DFT results

With linear response in r2SCAN, we obtain for Sc3Hf4N8 (C2/m) a λ of 0.29.
With linear response in r2SCAN, we obtain for Ni6SiAs (Cmcm) a λ of 0.27.
Calculations on YMoN2 (Pnma) with linear response in r2SCAN yield a λ of 0.12.
Calculations on CaSmAl4 (F-43m) with linear response in r2SCAN yield a λ of 0.41.